DFT results

C22H30MnN12O8 [P-1, #2]
functional: HSE06
calculated band gap: 3.6 eV

CaMgPdAg [F-43m, #216]
functional: r²SCAN
Ca–Ag nearest-neighbor distance: 2.97 Å
Ca–Pd nearest-neighbor distance: 2.97 Å
Mg–Pd nearest-neighbor distance: 2.97 Å

Lu4Zr3O12 [P-1]
functional: r²SCAN shifted to the HSE06 gap
zero-frequency electronic refractive index: 2.01
high-frequency dielectric constant: 4.02
refractive index at a wavelength of 589 nm: 2.04
long-wavelength refractive-index anisotropy: 0.043
refractive-index anisotropy at 589 nm: 0.046
V-number: 47

Ca8NiCu2 [C2/m, #12]
functional: r²SCAN+rVV10
ε″ (interband, 0.5 eV): 88
ε″ (interband, 0.75 eV): 50
ε″ (interband, 1 eV): 28
ε″ (interband, 1.25 eV): 18
ε″ (interband, 1.5 eV): 11
ε″ (interband, 2 eV): 6.4